Computed values

formula & symmetry & theory & result \\
\hline
SrCa$_{2}$O$_{3}$ & P-3m1, #164 & GW (G₀W₀@r2SCAN) & calculated E$_{g}$^dir 6.34 eV; Z factor at the valence band edge 0.77; CBM quasiparticle weight Z 0.85; calculated E$_{g}$^SOC 6.00 eV; calculated E$_{g}$^dir (with SOC) 6.32 eV \\
Cs2Sc2UTe6 & C2/m & hybrid DFT (HSE06) & calculated E$_{g}$^dir 1.65 eV \\
ZnAu$_{2}$(SO$_{4}$)$_{4}$ & Fdd2, #43 & hybrid DFT (HSE06) & calculated E$_{g}$^dir 3.60 eV; calculated E$_{g}$^SOC 3.65 eV; calculated E$_{g}$^dir (with SOC) 3.67 eV \\
C$_{8}$H$_{6}$N$_{2}$O$_{2}$ & P-1, #2 & hybrid DFT (HSE06) & calculated E$_{g}$^dir 2.81 eV; calculated E$_{g}$^SOC 2.81 eV \\
S$_{2}$O$_{5}$F$_{2}$ & P-42$_{1}$c, #114 & hybrid DFT (HSE06) & calculated E$_{g}$^dir 8.07 eV; calculated E$_{g}$^SOC 8.07 eV \\
MnTa$_{3}$(PO$_{4}$)$_{6}$ & P1, #1 & hybrid DFT (HSE06) & calculated E$_{g}$^dir 3.09 eV; calculated E$_{g}$^SOC 3.04 eV \\
BaB$_{2}$Se$_{4}$ & Cccm, #66 & r2SCAN+rVV10 & calculated E$_{g}$^dir 2.02 eV \\
C$_{10}$H$_{10}$BiN$_{11}$ & Cmc2$_{1}$, #36 & hybrid DFT (HSE06) & calculated E$_{g}$^dir 4.02 eV; calculated E$_{g}$^SOC 3.49 eV; calculated E$_{g}$^dir (with SOC) 3.53 eV \\